Calculated properties

Task: estimate the LDA result for HfSe₂ under ZrSSe (S-Zr-Se from the bottom), AbC BaC-stacked bilayer (stacking listed bottom to top, anions in uppercase, layers strained to a common in-plane lattice constant) (remark: not checked against measurements).
Answer: total energy minus that of the AbC AcB-stacked structure -5.36 meV per unit cell, interlayer distance between facing atomic planes 2.917 Å, electrostatic potential step Δφ across the slab (vacuum above minus below) -156.7 mV, interlayer shear mode frequency in the rigid-layer approximation 13.0 1/cm and out-of-plane rigid-layer mode frequency 33.7 1/cm

Task: estimate the HSE06 on r2SCAN geometries result for an O atom (bonded to 3 Ga; 1.76 Å from the defect) at an O vacancy (charge +2; the missing O was bonded to 3 Ga; nearest metals Ga at 1.8 Å, Ga at 2.5 Å, Ga at 2.5 Å, Ga at 2.5 Å and Ga at 3.1 Å) in amorphous Ga₂O₃ (a-Ga₂O₃) (remark: such values missed their lab check; a learned potential made the glass; includes a lasting rearrangement of the glass).
Answer: C_Q(¹⁷O) 6.37 MHz

Task: estimate the LAK on r2SCAN geometries result for an O atom (bonded to 1 In and 2 Ga; 2.82 Å from the defect) at an O vacancy holding one H (charge -1; as H on metal; the missing O was bonded to 1 In and 3 Ga; nearest metals In at 1.5 Å, Ga at 1.7 Å, Ga at 2.1 Å, Ga at 2.7 Å and Ga at 3.0 Å) in amorphous InGaO_x (In/Ga = 1/1) (remark: such values missed their lab check; a learned potential made the glass; metals trap two of the electrons, and in HSE06 such forms are almost never as stable as charge +1; includes a lasting rearrangement of the glass).
Answer: C_Q(¹⁷O) 5.87 MHz

Q: What does r2SCAN ΔSCF on r2SCAN+rVV10 geometries give for a C atom (in C4F3; bonded to C and F, and to O of the surface; C-C 1.34 Å, C-F 1.36 Å, C-surface O 1.26 Å) of reacted hexafluorobutadiene (split into 3 × F (on La) and C4F3 (on La and O)) on bare hexagonal La2O3(0001) (coverage 0.83 per nm²) (remark: its lab check passed, but had no case like this; other products may be lower; a little less sure, as it converged slowly)?
A: The E_B(C 1s) (adsorbate-free surface E_vac = 0, calibrated to one experimental line) is 293.82 eV.

Q: What does HSE06 give for migration of the Be_Mg–V_Mg pair in rock-salt magnesium oxide (path: the lowest for long-range travel, charge -2) (remark: not checked against measurements)?
A: The E_m is 1.93 eV.

Q: What does r2SCAN with semicore states give for a Zn atom (bonded to 4 O at 1.87 to 2.06 Å) in amorphous InZnO_x (In/Zn = 2/1) (quenched sample no. 6, free of defects) (remark: such values missed their lab check; a learned potential made the glass)?
A: The ⁶⁷Zn quadrupolar coupling constant C_Q is 22.6 MHz.

Task: estimate the HISS result for a Ba-on-Zr substitution (Ba_Zr) in baddeleyite (zirconia) (overall spin moment 0 μB when the defect charge is 0, 1 μB when it is -1) (remark: a lower electronic state was found; one charge is never the lowest (negative U); from an extrapolated curve; such values missed their lab check).
Answer: relaxation energy in charge state -1, from the equilibrium geometry of charge state 0 4.32 eV and S_HR in charge state -1, from the geometry of charge state 0 110

Task: estimate the GGA-PBEsol result for the band of the antisymmetric Si-O stretch of O bonded to two Si (one mode per cell) at the reacting site before the step O-SiMe3* + AlMe3 → O-AlMe2* + SiMe4 (earlier: SiMe3(NMe2) binds at O-H and loses NMe2 as HNMe2) on α-cristobalite SiO2(101) with 4.9 single silanols per nm² (1.6 nm² cell) (remark: not checked against measurements; rough, from few k-points).
Answer: IR intensity per cell summed over both in-plane directions 12 km/mol

Q: What does PBEsol on r2SCAN geometries give for Sn solute in ruthenium monosilicide (RuSi) (space group Pm3̄m, #221) (rich limits from the elemental reference phases or the onset of spontaneous vacancy formation, neglecting secondary compound phases) (remark: the same calculation in r2SCAN missed its lab check)?
A: The activation energy for Si-vacancy-mediated diffusion at equilibrium under Ru-rich conditions, referenced to the most stable site is 2.23 eV and the Si-rich equilibrium activation enthalpy of diffusion via V_Si, with its most stable site as the zero of energy is 3.15 eV.

Task: estimate the GGA-PBEsol result for Sn-substituted perovskite SrZrO₃ (4 Sn on Zr sites per 8 formula units) (single SQS realization, relaxed to zero stress then held at constant strain, P1̄ symmetry, a ≤ b ≤ c in the pseudocubic frame, monodomain state at 0 K) (remark: not checked against measurements).
Answer: ε_r along a between E = −1 and +1 MV/cm 25.1, field-induced polarization along a at 1 MV/cm 2.13 μC cm⁻² and energy storage density at 1 MV/cm along the a axis 1.06 J/cm³

Task: estimate the DD-r2SCAN result for a Ba–F defect pair (Ba_Hf–F_O) in baddeleyite-type hafnium oxide (3-coordinate O site, mean O–Hf bond length 2.08 Å, spin-only moments 1 μB (charge +2) and 0 μB (charge +1)) (remark: such barriers missed their lab check, and real ones can be far lower).
Answer: classical electron-capture energy barrier from the crossing of the configuration-coordinate curves, initial charge +2 2.46 eV

Task: estimate the ωB97X-D3(BJ) result for the association complex formed by ZrCl₄ and In(CH₃)₃ in the gas phase before they exchange ligands to yield Zr(CH₃)Cl₃ and In(CH₃)₂Cl (spin-zero state).
Answer: interatomic distance R(Zr-Cl) for the bond cleaved during the reaction 2.51 Å, Zr-Cl Mayer bond order (bond broken by the reaction) 0.70, interatomic distance R(In-C) for the bond cleaved during the reaction 2.20 Å, In-C Mayer bond order (bond broken by the reaction) 0.78, Zr-C bond distance (bond that forms during the reaction) 2.73 Å and Zr-C MBO (bond formed on reaction) 0.33